DFT results

| formula | system | method | remark | ε_opt(+2→+1) above the m-ZrO2 VBM [eV] | ε_opt(+1→+2) above the m-ZrO2 VBM [eV] | offset ΔQ of the potential energy minima in the configuration coordinate diagram, +2/+1 [amu^½ Å] |
|---|---|---|---|---|---|---|
| O vacancy near the interface of monoclinic-phase ZrO2(001) on an amorphous SiO2 layer | 3.5 Å into monoclinic ZrO2 from interface 2, site bonded to 3 Zr | HSE06 | one site in one model; the defect moves or rebonds away from this site; a nearby site is lower; a lower state of another sort isn't counted; this method missed its lab check; includes rebonding | 4.83 | 2.32 | 10.3 |